{"compound": "decomposition of adsorbed CCHCHCC to adsorbed CHCHCC and adsorbed atomic carbon on the Mo(111) surface", "method": "harmonic transition-state theory on rev-vdW-DF2", "remark": "this method missed its lab check on barriers; a much lower path may exist", "log10 of the forward rate coefficient in s⁻¹ at 200 °C": 0.5, "log10 of the forward rate coefficient in s⁻¹ at 300 °C": 2.7, "log10 of the forward rate coefficient in s⁻¹ at 400 °C": 4.3, "log10 kb (s⁻¹ per site, unit coverages) at 300 °C": 3.2}
{"compound": "reaction RuO(cod)* → Ru(cod)* + O* on Ru(0001)", "system": "cod: 1,5-cyclooctadiene", "method": "harmonic transition-state theory on optB88-vdW//rev-vdW-DF2", "remark": "the same calculation in rev-vdW-DF2 missed its lab check on barriers", "log10 of the forward rate coefficient in s⁻¹ at 200 °C": 10.0, "log10 of the forward rate coefficient in s⁻¹ at 300 °C": 10.5, "log10 of the forward rate coefficient in s⁻¹ at 400 °C": 10.9, "log10 kb (s⁻¹ per site, unit coverages) at 300 °C": 9.4}
{"compound": "decomposition of adsorbed CHCH(C)O to adsorbed CHCHO and adsorbed atomic carbon on the Rh(211) surface", "method": "harmonic transition-state theory on optB88-vdW//rev-vdW-DF2", "remark": "the same calculation in rev-vdW-DF2 missed its lab check on barriers", "log10 of the forward rate coefficient in s⁻¹ at 200 °C": 9.1, "log10 of the forward rate coefficient in s⁻¹ at 300 °C": 9.8, "log10 of the forward rate coefficient in s⁻¹ at 400 °C": 10.4, "log10 kb (s⁻¹ per site, unit coverages) at 300 °C": 0.9}